{"formula": "the gas-phase dissociative ionization e⁻ + MoCl4 → MoCl3⁺ + Cl + 2 e⁻", "xc": "B2GP-PLYP-D3(BJ)//ωB97X-D3(BJ)", "remark": "not checked against measurements", "thermochemical threshold at 0 K [eV]": 12.34}
{"formula": "bare TiN(100)", "case": "Si atom (bonded to 2 N and 2 C) of intact adsorbed SiMe2(NMe2)2, coverage 0.86 per nm²", "xc": "PBEsol ΔSCF on r2SCAN+rVV10 geometries", "remark": "not checked against measurements; the hole is probably overscreened in this small cell", "core-level Si 2p3/2 binding-energy shift (relative to Si bonded to 2 N and 2 C in gaseous SiMe2(NMe2)2, after adding the adsorbate-free surface's work function) [eV]": -0.10}
{"formula": "O-site N dopant in a-InGaZnO4", "case": "at an O site originally bonded to Ga at 1.81 Å, Zn at 2.00 Å, In at 2.10 Å", "xc": "HSE", "remark": "a learned potential made the glass; not checked against measurements, and a related check on crystals missed; one site in one model", "ε(+/-) − Ev [eV]": 1.65}
{"formula": "superlattice built from repeated rutile TiO2/SiO2 (100) bilayers", "case": "3 and 1 cation planes in turn, stress-free, space group P2/m", "xc": "r2SCAN+rVV10", "remark": "not checked against measurements", "O contribution to the valence band maximum": 0.99, "Ti weight at the conduction band minimum (CBM)": 0.91, "O weight at the conduction band minimum (CBM)": 0.07}
{"formula": "a-In-Zn-O (cation ratio In:Zn = 2:1)", "case": "Zn atom (bonded to 4 O; 2.74 Å from the defect) at interstitial H (charge -1; as H on metal; nearest metals Zn at 1.7 Å, In at 2.0 Å, Zn at 2.7 Å, In at 2.8 Å and In at 3.2 Å)", "xc": "r²SCAN", "remark": "not checked against measurements; a learned potential made the glass; usually not the lowest form at this charge; without the cell's charged background, about 0.2 eV higher per unit of positive charge; with the core hole its sign may differ", "Zn 1s BE shift (initial state only) vs. mean Zn BE of the defect-free film [eV]": -0.07, "initial-state chemical shift of the Zn 1s XPS binding energy from the same atom's defect-free value [eV]": 0.08}
{"formula": "a-Ga-Zn-O (cation ratio Ga:Zn = 2:1)", "case": "Ga atom (bonded to 4 O at 1.81 to 1.90 Å) (the lower in coupling of 2 such), defect-free, quenched sample 1", "xc": "HSE06 on r2SCAN geometries", "remark": "such values missed their lab check; a learned potential made the glass", "nuclear quadrupole coupling constant C_Q of ⁷¹Ga [MHz]": 15.5}
{"formula": "CH3-terminated amorphous SiO2 (4.1 Si-CH3 nm⁻²)", "case": "C atom (in C5H8O2; bonded to 3 H and C; one of 2 alike) of reacted acetylacetone (enol) (turned into C6H11O2 (with CH3 from the slab, on Si)), coverage 0.69 per nm²", "xc": "r2SCAN ΔSCF on r2SCAN+rVV10 geometries", "remark": "not checked against measurements; one small patch, and a learned potential made the glass; other products may be lower", "C 1s CLS (zero at C attached to 3 H and C in gas-phase acacH, with a heavy-atom bond length of 1.50 Å) [eV]": -1.05, "initial-state part of the C 1s shift (relative to C bonded to 3 H and C in gaseous Hacac, 1.50 Å from its heavy neighbour) [eV]": -0.52, "final-state (screening) part of the C 1s shift (relative to C bonded to 3 H and C in gaseous Hacac, 1.50 Å from its heavy neighbour) [eV]": -0.53}
{"formula": "[Ce(C6H5O2)(H2O)7]2+ = [Ce(C6H4O2)(H2O)7]+ + H+ (aqueous)", "case": "ligand, in any protonation state: catecholate", "xc": "LC-ωPBE-D3(BJ)/SMD//B3LYP-D4 with no outer waters and a literature proton hydration energy", "remark": "the same calculation in ωB97M-V/SMD missed its lab check; the method's mean absolute error on like measurements is 4.1 log units", "−log Ka at 25 °C": 9.0}
{"formula": "substrate-free HfO2 film 6 cation layers thick, cut parallel to the (010) plane of the monoclinic P21/c crystal", "case": "with 3 H2O taken up on each face per 26 Å² cell", "xc": "r2SCAN+rVV10", "remark": "not checked against measurements", "relative change in interlayer spacing from the bulk value for cation layers 1 and 2 (layer 1 at the surface, mean of the two faces) [%]": 0.2, "relative change in interlayer spacing from the bulk value for cation layers 2 and 3 (layer 1 at the surface, mean of the two faces) [%]": 0.1, "relative change in interlayer spacing from the bulk value for cation layers 3 and 4 (layer 1 at the surface, mean of the two faces) [%]": 0.0}
{"formula": "bare Ru(0001) slab", "case": "reaction HfCp(NMe2)3 → Hf(C5H5)(NMe2)2* + NMe2* (HfCp(NMe2)3 = (cyclopentadienyl)tris(dimethylamido)hafnium) at a full inhibitor layer of benzaldehyde (bound by benzaldehyde → C7H5O* + ½ H2; 2.5 per nm²), 1.57 nm² cell", "xc": "optB88-vdW//r2SCAN+rVV10", "remark": "not checked against measurements; the inhibitors move aside, over an unknown barrier", "reaction energy from the separated reactants to the adsorbed products [eV]": 0.97}
{"formula": "amorphous In-Ga-Zn oxide (In:Ga:Zn = 10:1:1)", "case": "O atom (of a hydroxyl; neighbours Ga at 2.00 Å (which has 6 O), In at 2.17 Å (4 O); H at 0.970 Å; 0.97 Å from the defect) at interstitial H (charge -1; as a hydroxyl; nearest metals In at 2.6 Å, Ga at 2.6 Å, Ga at 2.8 Å, In at 2.8 Å and In at 3.1 Å)", "xc": "LAK on r2SCAN geometries", "remark": "such values missed their lab check; a learned potential made the glass; it may ionize in a larger cell; metals trap two of the electrons, and in HSE06 such forms are almost never as stable as charge +1; includes a lasting rearrangement of the glass; the sign means little, as η is near 1", "¹⁷O C_Q [MHz]": -7.35, "asymmetry parameter of the nuclear quadrupole interaction": 0.79}
{"formula": "surface reaction MoI(ads) + H(ads) → Mo(ads) + HI(ads) on Mo(110)", "xc": "rev-vdW-DF2", "remark": "this method puts whole depositions too far uphill", "energy change of the surface reaction, each species adsorbed on its own [eV]": 2.33}
{"formula": "Ta(HBr)(NH)Br3_ad on N-term. ε-TaN(10-11)", "xc": "rev-vdW-DF2", "internal Ta-N bond length of the adsorbate [Å]": 2.02, "internal N-H bond length of the adsorbate [Å]": 1.03}
{"formula": "Pd-Sn compound PdSn", "sg": "Pnma", "case": "r2SCAN structure, axes b < a < c", "xc": "r2SCAN+SOC + Boltzmann transport with a constant mean free path", "remark": "not checked against measurements", "relative resistivity change in a transverse magnetic field (orbital effect, averaged over three axes, B times mean free path of 100 T nm) [%]": 1.8, "relative resistivity change in a transverse magnetic field (orbital effect, averaged over three axes, B times mean free path of 1000 T nm) [%]": 40, "orbital LMR at B × MFP = 100 T nm (mean of three axes) [%]": 0.46, "orbital LMR at B × MFP = 1000 T nm (mean of three axes) [%]": 9.3}
{"formula": "amorphous Ga-Zn oxide (Ga:Zn = 5:1)", "case": "Ga atom (bonded to 4 O; 3.96 Å from the defect) at an O vacancy (charge 0; the missing O was bonded to 3 Ga; nearest metals Ga at 1.4 Å, Ga at 1.5 Å, Ga at 2.1 Å, Ga at 3.2 Å and Ga at 3.3 Å)", "xc": "r²SCAN", "remark": "not checked against measurements; a learned potential made the glass; with the core hole its sign may differ", "Ga 1s BE shift (initial state only) vs. mean Ga BE of the defect-free film [eV]": 0.30, "initial-state chemical shift of the Ga 1s XPS binding energy from the same atom's defect-free value [eV]": 0.57}
{"formula": "gas-phase dissociative electron attachment e⁻ + SiMe3(iPr) → SiMe2(iPr)⁻ + CH3", "xc": "B2GP-PLYP-D3(BJ)//ωB97X-D3(BJ)", "remark": "not checked against measurements", "thermochemical threshold at 0 K [eV]": 2.95}